Calculated properties

Ga6Y [#125]
functional: r2SCAN
colour parameter L*: 84
a*: 2
b*: -1
CIELAB chroma: 3

CuIrRh2 [#123]
functional: r2SCAN
colour parameter L*: 90
a*: -1
b*: 4
CIELAB chroma: 4

Zr3HfSc2N6 [#12]
functional: r2SCAN
colour parameter L*: 93
a*: -16
b*: 64
CIELAB chroma: 65

Sc2Si [P-62m]
functional: r2SCAN
colour parameter L*: 75
a*: -2
b*: 2
CIELAB chroma: 2

AlInNb4C2 [#187]
functional: r2SCAN
colour parameter L*: 73
a*: 0.00
b*: -3
CIELAB chroma: 3

PdPtCuGa [Pmmm]
functional: r2SCAN
colour parameter L*: 82
a*: 0.00
b*: 4
CIELAB chroma: 4

AuPd2Sr [#166]
functional: r2SCAN
colour parameter L*: 80
a*: 0.00
b*: 4
CIELAB chroma: 4

Pt3RuCa2Ge4 [#115]
functional: r2SCAN
colour parameter L*: 81
a*: -3
b*: 8
CIELAB chroma: 8

Pt2CaGe [#63]
functional: r2SCAN
colour parameter L*: 77
a*: 1
b*: 0.00
CIELAB chroma: 1

AuPd3Zr2 [#99]
functional: r2SCAN
colour parameter L*: 71
a*: -5
b*: -3
CIELAB chroma: 6

Y5ScRh6 [Cmmm]
functional: r2SCAN
colour parameter L*: 72
a*: 5
b*: 16
CIELAB chroma: 17

Al2GaSc5 [#140]
functional: r2SCAN
colour parameter L*: 74
a*: 1
b*: 3
CIELAB chroma: 3

Fe6Ge2C [P4/mmm]
functional: r2SCAN
colour parameter L*: 76
a*: 2
b*: 2
CIELAB chroma: 3

InGa3Sn2 [Cmmm]
functional: r2SCAN
colour parameter L*: 95
a*: 0.00
b*: -1
CIELAB chroma: 1

Fe2Ge [I4/mmm]
functional: r2SCAN
colour parameter L*: 78
a*: 1
b*: 2
CIELAB chroma: 2

AgLaO3 [#167]
functional: r2SCAN
colour parameter L*: 58
a*: 3
b*: 0.00
CIELAB chroma: 3

YPdGa3 [Pnma]
functional: r2SCAN
colour parameter L*: 78
a*: 0.00
b*: 0.00
CIELAB chroma: 0.00

Hf4SrSe8 [#166]
functional: r²SCAN+rVV10
colour parameter L*: 63
a*: -10
b*: -3
CIELAB chroma: 10

Al12Cu5Ca2 [#166]
functional: r2SCAN
colour parameter L*: 88
a*: -1
b*: 1
CIELAB chroma: 1

Ag3Zn12Al [P4/mmm]
functional: r2SCAN
colour parameter L*: 94
a*: 1
b*: 5
CIELAB chroma: 5

SnAg5La6 [#71]
functional: r2SCAN
colour parameter L*: 76
a*: 4
b*: 6
CIELAB chroma: 7

Ni4GaGe3 [Cm]
functional: r2SCAN
colour parameter L*: 77
a*: 1
b*: 7
CIELAB chroma: 7

La2RhAg [P21/m]
functional: r2SCAN
colour parameter L*: 77
a*: -1
b*: -1
CIELAB chroma: 1

Zn3Ca3Si [#12]
functional: r2SCAN
colour parameter L*: 75
a*: 4
b*: 0.00
CIELAB chroma: 4